Calculated properties

With r²SCAN+D4, we obtain for fluorite-type F$_{2}$Pb a TO(Γ) frequency of 96.9 1/cm. Measurements on it find a zone-centre TO phonon of 103 cm⁻¹ (fluorite, single crystal, infrared).
With revPBE, we obtain for HgCl (space group I4/mmm) (remark: it relaxed far from the starting structure; the highest polar mode's) a TO(Γ) frequency of 269 1/cm.
Calculations on CsCl-type CsI (space group #221) with vdW-DF3-opt2 yield a TO(Γ) frequency of 65.1 1/cm. In the lab, it shows a zone-centre TO phonon of 62 cm⁻¹ (infrared reflectivity oscillator fit).
Calculations on NaCl-type SYb with PBEsol yield a TO(Γ) frequency of 241 1/cm. When SYb (Fm-3m) is measured, the zone-centre TO phonon is 203 cm⁻¹ (77 K, IR).
With B3LYP, we obtain for antifluorite Mg$_{2}$Si a TO(Γ) frequency of 264 1/cm. Measurements on it find a zone-centre TO phonon of 278 cm⁻¹ (infrared absorption maximum).
Calculations on delafossite CuLaO$_{2}$ (space group #166) with LDA (remark: the highest polar mode's) yield a TO(Γ) frequency of 651 1/cm.
Calculations on Ag$_{2}$O$_{4}$W (space group #34) with PBE+U (remark: the highest polar mode's) yield a TO(Γ) frequency of 854 1/cm.
Calculations on rock-salt KCl (space group Fm-3m) with revTPSS yield a TO(Γ) frequency of 127 1/cm. In the lab, it shows a zone-centre TO phonon of 142 cm⁻¹ (infrared reflectivity oscillator fit).
With r²SCAN+D4, we obtain for 1T-PtS2 (space group P-3m1) (remark: the highest polar mode's) a TO(Γ) frequency of 328 1/cm.
With HSE06, we obtain for zinc-blende AsIn (space group #216) a TO(Γ) frequency of 213 1/cm. In experiments on it, the zone-centre TO phonon is 220 cm⁻¹ (298 K, X-ray thermal diffuse scattering).
Calculations on B1 MgO with optB88-vdW yield a TO(Γ) frequency of 382 1/cm. Measurements on MgO (Fm-3m) find a zone-centre TO phonon of 12.05 THz.
With r2SCAN, we obtain for C (space group #227) a TO(Γ) frequency of 1324 1/cm and a LO(Γ) frequency of 1324 1/cm. Experimentally, it has a zone-centre TO phonon of 1330 cm⁻¹ (diamond, 300 K) and a zone-centre LO phonon of 39.9 THz (diamond, degenerate LO-TO mode).